Calculated properties

* hexagonal Hf2GaN (#194), neutral hafnium-site vacancy, 32-site supercell: HSE06 density of states within about 0.4 eV of the Fermi level 0.247 states/eV per atom
* monoclinic MoPAs (#12), selenium substitutional on phosphorus, 1 out of 12: r²SCAN lattice constant a 8.823 Å, lattice constant b 3.274 Å, lattice constant c 7.633 Å, mean distance from the doped site to its 6 nearest neighbours 2.623 Å, change in volume per atom 0.930 %